When Pb2GeTeSe2 (P3m1) is calculated with r2SCAN meta-GGA, the ε_inf is 22.20.
We ran r2SCAN meta-GGA on RbCdZrF7 (Cmcm) and found that its ε_inf is 2.25, its lowest optical phonon frequency at Γ is -43 1/cm and its ω_max(Γ) with LO–TO splitting is 601 1/cm.
We ran r2SCAN meta-GGA on Tl2SnAs2Se6 (P-3) and found that its ε_inf is 10.07.
When SbAsF6 (Pm) is calculated with r2SCAN meta-GGA, the ε_inf is 2.45, the lowest optical phonon frequency at Γ is 51 1/cm, the ω_max(Γ) with LO–TO splitting is 691 1/cm and the average frequency ω_avg of the polar lattice vibrations is 131 1/cm.